First-principles data

When an O atom (bonded to 1 Ga and 2 Zn; 3.12 Å from the defect) at an O vacancy holding one H (charge +1; as H on metal; the missing O was bonded to 1 In and 2 Ga; nearest metals Ga at 1.5 Å, Ga at 2.0 Å, In at 2.5 Å, In at 3.2 Å and Ga at 3.6 Å) in amorphous InGaZnO4 (cooled at 3 K/ps) is calculated with LAK on r²SCAN geometries (remark: such values missed their lab check; a learned potential made the glass; includes a lasting rearrangement of the glass), the quadrupole coupling C_Q of ¹⁷O is 4.51 MHz.